First-principles data

HSE06 on r2SCAN geometries run on amorphous In-Ga-Zn-O (In:Ga:Zn = 4:2:3), H atom (neighbours In at 1.87 Å (which has 4 O), In at 2.06 Å (4 O), Zn at 2.21 Å (3 O); nearest O at 2.64 and 2.67 Å) at an O vacancy holding one H (charge +1; as H on metal; the missing O was bonded to 2 In and 1 Zn; nearest metals In at 2.0 Å, Zn at 2.1 Å, In at 2.1 Å, Ga at 3.5 Å and In at 3.5 Å) (remark: such values missed their lab check, which had only other elements; a learned potential made the glass) finished: quadrupole coupling C_Q of ²H = 0.037 MHz, field-gradient asymmetry η = 0.76
r2SCAN-D4/SMD//B3LYP-D4 run on wet-etch step in which aqueous HF2⁻ breaks the Ge-Si bond of the SiGe cluster model GeH(GeH3)(SiH3)-SiH3, 3 extra explicit H2O, [etchant] = 1 M, direct route, no adduct (remark: this method missed its lab check; ωB97M-V's barriers for Ge and SiGe are far above those from measured etch rates) finished: Gibbs energy barrier at 25 °C (largest rise from the reactants or any minimum reached first) = 167.8 kJ/mol, log10 of the Eyring rate per bond in s⁻¹ (25 °C, 1 mol/L of etchant) = -16.6
r2SCAN-D4/SMD//B3LYP-D4 run on aqueous-phase hydrolysis of the Si-O linkage by H3O⁺ in the Si(OH)2F-OSiH3 cluster representing SiO2, associative attack at 1 molar etchant, with 6 more water molecules included explicitly (remark: this method missed its lab check; probably too high, as the hydronium must stay beside the bond) finished: Gibbs energy barrier at 25 °C (largest rise from the reactants or any minimum reached first) = 59.1 kJ/mol, log10 of the Eyring rate per bond in s⁻¹ (25 °C, 1 mol/L of etchant) = 2.4
transition-state theory on r2SCAN+rVV10 run on BPSG (Si28B6P4O75 model, Si:B:P = 14:3:2), one triplet O2 molecule, at one cell's bottleneck, in a ring of 5 Si, 1 B, 1 P and 7 O atoms, centred 1.99 Å from the nearest atom of the undisturbed glass, closest contact O to O 2.50 Å (remark: not checked against measurements; the glass is a bond-switching model; the search can miss sites where the gas takes an electron or reacts; uncertain by an order of magnitude or more; a real film may be far more permeable) finished: log10 of the permeability in mol/(m s Pa) (that cell's, dilute gas, 25 °C) = -23.6, log10 of the permeability in mol/(m s Pa) (that cell's, dilute gas, 200 °C) = -20.4, log10 of the permeability in mol/(m s Pa) (that cell's, dilute gas, 400 °C) = -18.7, log10 of the permeability in mol/(m s Pa) (that cell's, dilute gas, 900 °C) = -16.9
DD-RSH-CAM run on zinc-blende InP (space group F-43m), Sb on In's site finished: transition level above valence band (+2/+1) = 0.92 eV, transition level below conduction band (+2/+1) = 0.53 eV, transition level above valence band (+1/0) = 1.24 eV, transition level below conduction band (+1/0) = 0.21 eV
transition-state theory on optB88-vdW//r2SCAN+rVV10 run on amorphous TiO2 with 4.1 OH per 100 Å² of surface, reaction O-H* + SiMe3(NMe2) → O-SiMe3* + HNMe2 (SiMe3(NMe2) = (dimethylamino)trimethylsilane), at a gas pressure of 10 Pa, in a 1.46 nm² simulation cell (remark: not checked against measurements; one patch of a glass that a learned potential made) finished: log10 of the rate constant of desorption of the gaseous product in s⁻¹ (250 °C) = 12.6
r2SCAN+rVV10 run on hydrogen-terminated 4H-SiC(000-1) surface, reaction SiH2Cl2(g) + H* → SiH2Cl* + HCl(g) (exchange with a surface group; the two bonds swap partners) at a surface C atom, lateral cell size 0.98 nm² finished: length of the new Si-C bond in the product = 1.85 Å
HSE06//r2SCAN+rVV10 run on hydroxylated h-La2O3(0001) (rearranged, surface OH) after OH → Br substitution at 2.5 nm⁻², A = 1.20 nm² per surface cell (remark: a rebuilt layer, which a real surface needn't reach) finished: highest occupied level of the slab's upper half (relative to vacuum) = -6.68 eV, lowest unoccupied level of the slab's upper half (relative to vacuum) = -1.40 eV